- rutile tin dioxide [P4$_2$/mnm, No. 136], Rh atom occupying a Sn lattice site, charge -1, atom: Sn with 6 O at 2.04 to 2.09 Å, 3.2 Å from the defect: r2SCAN ΔSCF (remark: such values missed their lab check, which had only other elements) Sn 3d core-electron binding energy shift (ΔCEBE) relative to the pristine lattice -0.57 eV, initial-state Sn 3d binding-energy shift with respect to the pristine crystal -0.51 eV, final-state relaxation contribution to the Sn 3d BE shift from the perfect-lattice value -0.06 eV
- wurtzite zinc oxide, Sn atom occupying a Zn lattice site next to an O vacancy, charge +2, atom: Sn with 3 O at 2.06 to 2.07 Å, part of the defect: r2SCAN ΔSCF (remark: such values missed their lab check, which had only other elements) Sn 3d binding energy minus that of tin substituting for zinc in charge state +2 -0.88 eV, Sn 3d BE shift due to initial-state effects, relative to the Sn-on-Zn defect at q = +2 -0.64 eV, core-hole screening contribution to the Sn 3d binding-energy shift with respect to substitutional Sn_Zn with charge +2 -0.24 eV